Cu2MgS2 (P-3m1)
functional: r²SCAN
gap slope with pressure: 49.8 meV/GPa
calculated gap slope with log volume: -4.53 eV
hydrostatic bulk modulus: 90.9 GPa

RbNaGa2Br8 (R-3)
functional: r²SCAN+rVV10
electron mass (in the ab plane): 0.45 m_e
electron mass (along c): 0.64 m_e